r²SCAN on r²SCAN+rVV10 geometries run on unsupported 6-cation-layer ZrO2 (001) slab cleaved from the antipolar Pbca phase, hkl in the 10.1 × 5.3 × 5.1 Å cell setting, 5 H2O/53 Å² adsorbed on each face (remark: not checked against measurements; some molecules are loosely bound and turn easily; sensitive to the arrangement of H) finished: absolute vacuum-level difference between the two surfaces = 1.04 eV
HSE06 on r²SCAN+rVV10 geometries run on a free-standing (110) film of 6 cation layers cut from tetragonal (P42/nmc) HfO2, indexed on a 3.6 × 3.6 × 5.2 Å cell, with 4 H2O taken up on each face per 26 Å² cell (remark: not checked against measurements; some molecules are loosely bound and turn easily; sensitive to the arrangement of H) finished: absolute vacuum-level difference between the two surfaces = 0.01 eV